With r2SCAN+rVV10, we obtain for rock-salt lutetium bismuthide a cell volume per atom of 29.3 Å^3/atom.
With HSE06, we obtain for orthorhombic titanium tungsten oxide (Ti3W2O12) [Pbcn] a cell volume per atom of 16.4 Å^3/atom.
Calculations on tetragonal scandium iridium oxide (Sc2IrO6) [P42/mnm] with r2SCAN yield a cell volume per atom of 11.7 Å^3/atom.
Calculations on tetragonal As32Be8Cd7Si16Sr [I-4] with r2SCANh yield a cell volume per atom of 21.5 Å^3/atom.
Calculations on rhombohedral calcium zirconium arsenide (CaZrAs2) [R-3m] with r2SCAN yield a cell volume per atom of 23.1 Å^3/atom.
Calculations on Pt3Bi4Te2 [C2/m] with r2SCAN+D4 yield a cell volume per atom of 26.6 Å^3/atom.
With r2SCAN, we obtain for MgPt5Si [P4/mmm] a cell volume per atom of 15.4 Å^3/atom.
Calculations on orthorhombic intermetallic NbZn5 [Cmmm] with r2SCAN yield a cell volume per atom of 14.7 Å^3/atom.